Calculated properties

amorphous In-Ga-O with In:Ga = 1:2, O atom (bonded to 2 In and 2 Ga; 3.41 Å from the defect) at an O vacancy (charge +2; the missing O was bonded to 1 In and 2 Ga; nearest metals Ga at 2.1 Å, Ga at 2.4 Å, Ga at 2.8 Å, In at 3.2 Å and Ga at 3.4 Å) by LAK on r2SCAN geometries (remark: such values missed their lab check; a learned potential made the glass; includes a lasting rearrangement of the glass) -> ¹⁷O quadrupole coupling C_Q (eQV_zz/h) -3.21 MHz
α-cristobalite SiO2(101) terminated by 4.9 non-geminal single silanol groups per nm², reaction O-Ni(acac)* + N2H4 → O-Ni(NHNH2)* + Hacac (co-reactant's ligand exchange; following O-H* + Ni(acac)2 → O-Ni(acac)* + Hacac; the grafted Ni is bonded to one O and one OH of the surface), 1.63 nm² surface cell by transition-state theory on RPBE//r2SCAN+rVV10 (remark: r2SCAN+rVV10 missed its lab check on barriers; a spin crossing wasn't calculated; this method's largest rise lies between other states) -> log10 r (r in s⁻¹ per free site), from the gas phase at 1 Torr and 100 °C -0.9, log10 r (r in s⁻¹ per free site), from the gas phase at 1 Torr and 200 °C -0.6, log10 r (r in s⁻¹ per free site), from the gas phase at 1 Torr and 300 °C -0.4, log10 r (r in s⁻¹ per free site), from the gas phase at 1 Torr and 400 °C -0.2, log10(k/s⁻¹) from the adsorbed state at 100 °C 1.0, log10(k/s⁻¹) from the adsorbed state at 200 °C 3.6